First-principles data

gas-phase ligand-exchange reaction RhCl(PF3)2 + BH3 → RhH(PF3)2 + BH2Cl; collision-limit rate theory on CCSD(T)//ωB97X-D3(BJ) (remark: not checked against measurements; no saddle was found, and the real rate may be far lower; the pair may be trapped as a complex); decadic logarithm of an upper limit on the reaction rate constant in cm³ per molecule per second at 100 °C in the high-pressure limit: -9.4; decadic logarithm of an upper limit on the reaction rate constant in cm³ per molecule per second at 200 °C in the high-pressure limit: -9.3; decadic logarithm of an upper limit on the reaction rate constant in cm³ per molecule per second at 300 °C in the high-pressure limit: -9.2; decadic logarithm of an upper limit on the reaction rate constant in cm³ per molecule per second at 400 °C in the high-pressure limit: -9.2
the gas-phase insertion WOCl4 + SiH2 → WO(SiH2Cl)Cl3; collision theory for hard spheres 5 Å across (remark: not checked against measurements; no saddle was found, and the real rate may be far lower; may be far slower at low pressure); decadic logarithm of an upper limit on the reaction rate constant in cm³ per molecule per second at 100 °C in the high-pressure limit: -9.4; decadic logarithm of an upper limit on the reaction rate constant in cm³ per molecule per second at 200 °C in the high-pressure limit: -9.3; decadic logarithm of an upper limit on the reaction rate constant in cm³ per molecule per second at 300 °C in the high-pressure limit: -9.3; decadic logarithm of an upper limit on the reaction rate constant in cm³ per molecule per second at 400 °C in the high-pressure limit: -9.2
gas-phase ligand exchange Cu(P(CH3)3)Cp + AlH3 → CuH(P(CH3)3) + AlH2Cp; collision-limit rate theory on ωB97M-V//ωB97X-D3(BJ) (remark: not checked against measurements; no saddle was found, and the real rate may be far lower; one step's saddle wasn't found in DFT); decadic logarithm of an upper limit on the reaction rate constant in cm³ per molecule per second at 100 °C in the high-pressure limit: -13.3; decadic logarithm of an upper limit on the reaction rate constant in cm³ per molecule per second at 200 °C in the high-pressure limit: -12.2; decadic logarithm of an upper limit on the reaction rate constant in cm³ per molecule per second at 300 °C in the high-pressure limit: -11.5; decadic logarithm of an upper limit on the reaction rate constant in cm³ per molecule per second at 400 °C in the high-pressure limit: -11.0
gas-phase reaction Ni(tmeda)Cl$_2$ + AlH$_3$ → NiH(tmeda)Cl + AlH$_2$Cl, tmeda: tetramethylethylenediamine; collision-limit rate theory on r2SCAN-D4//ωB97X-D3(BJ) (remark: not checked against measurements; no saddle was found, and the real rate may be far lower; a ground state's spin is unsure; the pair may be trapped as a complex); decadic logarithm of an upper limit on the reaction rate constant in cm³ per molecule per second at 100 °C in the high-pressure limit: -9.4; decadic logarithm of an upper limit on the reaction rate constant in cm³ per molecule per second at 200 °C in the high-pressure limit: -9.4; decadic logarithm of an upper limit on the reaction rate constant in cm³ per molecule per second at 300 °C in the high-pressure limit: -9.3; decadic logarithm of an upper limit on the reaction rate constant in cm³ per molecule per second at 400 °C in the high-pressure limit: -9.3
gas-phase ligand-exchange reaction RhCl3 + AlH(CH3)2 → RhHCl2 + Al(CH3)2Cl; collision theory for hard spheres 5 Å across (remark: not checked against measurements; no saddle was found, and the real rate may be far lower; needs a change of spin, so may be far slower; the pair may be trapped as a complex); log₁₀ k$_∞$ at 100 °C (upper limit, singlet PES, k$_∞$ in cm³ molec⁻¹ s⁻¹): -9.5; log₁₀ k$_∞$ at 200 °C (upper limit, singlet PES, k$_∞$ in cm³ molec⁻¹ s⁻¹): -9.4; log₁₀ k$_∞$ at 300 °C (upper limit, singlet PES, k$_∞$ in cm³ molec⁻¹ s⁻¹): -9.4; log₁₀ k$_∞$ at 400 °C (upper limit, singlet PES, k$_∞$ in cm³ molec⁻¹ s⁻¹): -9.4
gas-phase proton-transfer reaction ScBr$_3$ + HI → ScBr$_2$I + HBr; collision-limit rate theory on CCSD(T)//ωB97X-D3(BJ) (remark: the same calculation in ωB97M-V missed its lab check on rates; no saddle was found, and the real rate may be far lower); decadic logarithm of an upper limit on the reaction rate constant in cm³ per molecule per second at 100 °C in the high-pressure limit: -10.8; decadic logarithm of an upper limit on the reaction rate constant in cm³ per molecule per second at 200 °C in the high-pressure limit: -10.4; decadic logarithm of an upper limit on the reaction rate constant in cm³ per molecule per second at 300 °C in the high-pressure limit: -10.2; decadic logarithm of an upper limit on the reaction rate constant in cm³ per molecule per second at 400 °C in the high-pressure limit: -10.1
gas-phase ligand-exchange reaction HfI$_4$ + AlH(CH$_3$)$_2$ → HfHI$_3$ + Al(CH$_3$)$_2$I; collision-limit rate theory on PW6B95-D3(BJ)//ωB97X-D3(BJ) (remark: not checked against measurements; no saddle was found, and the real rate may be far lower); decadic logarithm of an upper limit on the reaction rate constant in cm³ per molecule per second at 100 °C in the high-pressure limit: -13.3; decadic logarithm of an upper limit on the reaction rate constant in cm³ per molecule per second at 200 °C in the high-pressure limit: -12.1; decadic logarithm of an upper limit on the reaction rate constant in cm³ per molecule per second at 300 °C in the high-pressure limit: -11.4; decadic logarithm of an upper limit on the reaction rate constant in cm³ per molecule per second at 400 °C in the high-pressure limit: -10.8
the gas-phase ligand exchange Ta(CH3)3Cl2 + Al(CH3)3 → Ta(CH3)4Cl + Al(CH3)2Cl; collision-limit rate theory on PW6B95-D3(BJ)//ωB97X-D3(BJ) (remark: not checked against measurements; no saddle was found, and the real rate may be far lower); decadic logarithm of an upper limit on the reaction rate constant in cm³ per molecule per second at 100 °C in the high-pressure limit: -12.2; decadic logarithm of an upper limit on the reaction rate constant in cm³ per molecule per second at 200 °C in the high-pressure limit: -11.3; decadic logarithm of an upper limit on the reaction rate constant in cm³ per molecule per second at 300 °C in the high-pressure limit: -10.7; decadic logarithm of an upper limit on the reaction rate constant in cm³ per molecule per second at 400 °C in the high-pressure limit: -10.3
the gas-phase reaction Al(CH3CH(CH3)O)(CH3)2 + B(OH)(OSiH3)2 → Al(OB(OSiH3)2)(CH3)2 + CH3CH(CH3)OH, second reactant: a molecular model of boron's hydroxyl; surface modeled: silica; collision-limit rate theory on PW6B95-D3(BJ)//ωB97X-D3(BJ) (remark: not checked against measurements; no saddle was found, and the real rate may be far lower; the pair has a much lower bound form, so the molecule may stay on the site instead; the new group bends back onto the metal, which a surface may not allow); decadic logarithm of an upper limit on the reaction rate constant in cm³ per molecule per second at 100 °C in the high-pressure limit: -9.6; decadic logarithm of an upper limit on the reaction rate constant in cm³ per molecule per second at 200 °C in the high-pressure limit: -9.5; decadic logarithm of an upper limit on the reaction rate constant in cm³ per molecule per second at 300 °C in the high-pressure limit: -9.5; decadic logarithm of an upper limit on the reaction rate constant in cm³ per molecule per second at 400 °C in the high-pressure limit: -9.5
gas-phase oxidative addition Ru(chd)(CO)2 + SiH4 → RuH(SiH3)(chd)(CO)2, chd: 1,3-cyclohexadiene; collision theory for hard spheres 5 Å across (remark: not checked against measurements; no saddle was found, and the real rate may be far lower; may be far slower at low pressure); decadic logarithm of an upper limit on the reaction rate constant in cm³ per molecule per second at 100 °C in the high-pressure limit: -9.4; decadic logarithm of an upper limit on the reaction rate constant in cm³ per molecule per second at 200 °C in the high-pressure limit: -9.3; decadic logarithm of an upper limit on the reaction rate constant in cm³ per molecule per second at 300 °C in the high-pressure limit: -9.3; decadic logarithm of an upper limit on the reaction rate constant in cm³ per molecule per second at 400 °C in the high-pressure limit: -9.3
gas-phase protolysis CuCl + CH3CH(CH3)OH → Cu(CH3CH(CH3)O) + HCl; collision-limit rate theory on PW6B95-D3(BJ)//ωB97X-D3(BJ) (remark: the same calculation in ωB97M-V missed its lab check on rates; no saddle was found, and the real rate may be far lower; the pair may be trapped as a complex); decadic logarithm of an upper limit on the reaction rate constant in cm³ per molecule per second at 100 °C in the high-pressure limit: -26.9; decadic logarithm of an upper limit on the reaction rate constant in cm³ per molecule per second at 200 °C in the high-pressure limit: -23.3; decadic logarithm of an upper limit on the reaction rate constant in cm³ per molecule per second at 300 °C in the high-pressure limit: -21.0; decadic logarithm of an upper limit on the reaction rate constant in cm³ per molecule per second at 400 °C in the high-pressure limit: -19.4
the gas-phase ligand exchange ScCp2Cl + AlH3 → ScHCp2 + AlH2Cl; collision-limit rate theory on r2SCAN-D4//ωB97X-D3(BJ) (remark: not checked against measurements; no saddle was found, and the real rate may be far lower; the pair may be trapped as a complex); decadic logarithm of an upper limit on the reaction rate constant in cm³ per molecule per second at 100 °C in the high-pressure limit: -16.5; decadic logarithm of an upper limit on the reaction rate constant in cm³ per molecule per second at 200 °C in the high-pressure limit: -14.8; decadic logarithm of an upper limit on the reaction rate constant in cm³ per molecule per second at 300 °C in the high-pressure limit: -13.7; decadic logarithm of an upper limit on the reaction rate constant in cm³ per molecule per second at 400 °C in the high-pressure limit: -12.9